First-principles data

r2SCAN+rVV10 with HSE06 band edges predicts that the CsS(101)/cubic CdSe(110) interface, lattice match 2 has a ΔE_v (film relative to the substrate) of 1.41 eV and a ΔE_c (film relative to the substrate) of 2.73 eV.

r2SCAN+rVV10 with HSE06 band edges predicts that the KAuO2(011)/AlSb(110) interface has a ΔE_v (film relative to the substrate) of -1.48 eV and a ΔE_c (film relative to the substrate) of -0.132 eV.

r2SCAN+rVV10 with HSE06 band edges gives the ZnGeAs2(110)/SrTiO3(110) interface a ΔE_v (film relative to the substrate) of 3.22 eV and a ΔE_c (film relative to the substrate) of 0.907 eV.

r2SCAN+rVV10 with HSE06 band edges predicts that the Y6WO12(11-20)/hexagonal MoS2(0001) interface has a ΔE_v (film relative to the substrate) of -0.0334 eV and a ΔE_c (film relative to the substrate) of 2.94 eV.

r2SCAN+rVV10 with HSE06 band edges predicts that the NdGaO3(100)/CuGaS2(110) interface (remark: 4f levels left out) has a ΔE_v (film relative to the substrate) of -2.80 eV and a ΔE_c (film relative to the substrate) of 0.687 eV.

r2SCAN+rVV10 with HSE06 band edges predicts that the Ca3WO6(10-1)/MnF2(100) interface has a ΔE_v (film relative to the substrate) of -0.740 eV and a ΔE_c (film relative to the substrate) of -0.938 eV.

r2SCAN+rVV10 with HSE06 band edges predicts that the Ge(100)/BaHfN2(001) interface has a ΔE_v (film relative to the substrate) of 2.05 eV and a ΔE_c (film relative to the substrate) of 0.575 eV.

r2SCAN+rVV10 with HSE06 band edges gives Cc Cu2GeS3(010) on Immm LiC(011) a ΔE_v (film relative to the substrate) of 3.03 eV and a ΔE_c (film relative to the substrate) of -0.380 eV.

r2SCAN+rVV10 with HSE06 band edges predicts that Fd-3m ZnGa2O4(110) on Pa-3 PtP2(110), fit 2 has a ΔE_v (film relative to the substrate) of -2.13 eV and a ΔE_c (film relative to the substrate) of 0.527 eV.

r2SCAN+rVV10 with HSE06 band edges predicts that the CaGeN2(110)/Sb2Te3(0001) interface has a ΔE_v (film relative to the substrate) of -0.501 eV and a ΔE_c (film relative to the substrate) of 3.30 eV.

r2SCAN+rVV10 with HSE06 band edges gives the OsAs2(010)/Si(110) interface, lattice match 3 a ΔE_v (film relative to the substrate) of -0.674 eV and a ΔE_c (film relative to the substrate) of -0.535 eV.

r2SCAN+rVV10 with HSE06 band edges gives Pbam Bi2Al4O9(100) on P42/mnm SnO2(100), fit 2 a ΔE_v (film relative to the substrate) of 2.33 eV and a ΔE_c (film relative to the substrate) of 3.33 eV.